[rev-vdW-DF2] isolated lithium adatom on an unsupported 2H-MoS2 monolayer (remark: depends on the cell's size; a carrier spreads over the cell; not checked against measurements): binding energy of the free neutral atom to the sheet (positive if bound) = 1.82 eV
[rev-vdW-DF2] an adatom of S on free-standing monolayer 1T-HfS2 (remark: not checked against measurements): binding energy of the free neutral atom to the sheet (positive if bound) = 2.33 eV
[rev-vdW-DF2] cobalt adatom on free-standing monolayer hexagonal BN (remark: not checked against measurements): binding energy of the free neutral atom to the sheet (positive if bound) = 0.57 eV
[rev-vdW-DF2] Ag adatom defect in free-standing monolayer phosphorene (remark: not checked against measurements): binding energy of the free neutral atom to the sheet (positive if bound) = 1.34 eV
[r2SCAN+rVV10] antimony adatom defect on an unsupported β-phase antimonene monolayer (remark: depends on the cell's size; not checked against measurements): binding energy of the free neutral atom to the sheet (positive if bound) = 1.41 eV
[HSE] single bismuth atom adsorbed on a suspended GaSe monolayer (remark: not checked against measurements): binding energy of the free neutral atom to the sheet (positive if bound) = 0.04 eV
[HSE] intralayer S interstitial in freestanding monolayer 2H-WS2 under 2% biaxial compressive strain (remark: the same atoms are lower as another defect; not checked against measurements): binding energy of the free neutral atom to the sheet (positive if bound) = -5.45 eV
[rev-vdW-DF2] single nitrogen atom adsorbed on a suspended InSe monolayer (remark: the same atoms are lower as another defect; not checked against measurements): binding energy of the free neutral atom to the sheet (positive if bound) = 1.61 eV
[r2SCAN+rVV10] isolated chlorine adatom on an unsupported 2H-MoTe2 monolayer (remark: not checked against measurements): binding energy of the free neutral atom to the sheet (positive if bound) = 1.40 eV
[r2SCAN+rVV10] free-standing single layer of 1T-SnS2 with one adsorbed gold atom (remark: not checked against measurements): binding energy of the free neutral atom to the sheet (positive if bound) = 1.99 eV
[HSE] an adatom of In on free-standing monolayer 2H-WSe2 (remark: not checked against measurements): binding energy of the free neutral atom to the sheet (positive if bound) = 0.55 eV
[HSE] free-standing 2H-MoSe2 monolayer with an O interstitial inside the layer (remark: not checked against measurements): binding energy of the free neutral atom to the sheet (positive if bound) = 2.07 eV
[rev-vdW-DF2] free-standing single layer of 1T-SnSe2 with one adsorbed hydrogen atom (remark: depends on the cell's size; not checked against measurements): binding energy of the free neutral atom to the sheet (positive if bound) = 1.99 eV
[r2SCAN+rVV10] one Au adatom on unsupported puckered single-layer SnS (remark: not checked against measurements): binding energy of the free neutral atom to the sheet (positive if bound) = 1.91 eV
[rev-vdW-DF2] adatom of Ti on the S face of free-standing Janus 2H-MoSSe monolayer (remark: not checked against measurements): binding energy of the free neutral atom to the sheet (positive if bound) = 3.70 eV
[rev-vdW-DF2] adatom of H on the S face on free-standing monolayer WSSe (Janus 2H) (remark: the same atoms are lower as another defect; not checked against measurements): binding energy of the free neutral atom to the sheet (positive if bound) = 0.60 eV
[r2SCAN+rVV10] free-standing 2H-WTe2 monolayer with an W interstitial inside the layer (remark: not checked against measurements): binding energy of the free neutral atom to the sheet (positive if bound) = 5.93 eV
[HSE] single tin atom adsorbed on a suspended SnO monolayer (remark: not checked against measurements): binding energy of the free neutral atom to the sheet (positive if bound) = 1.38 eV
[r2SCAN+rVV10] single oxygen atom adsorbed on a suspended GaS monolayer (remark: the same atoms are lower as another defect; not checked against measurements): binding energy of the free neutral atom to the sheet (positive if bound) = 2.99 eV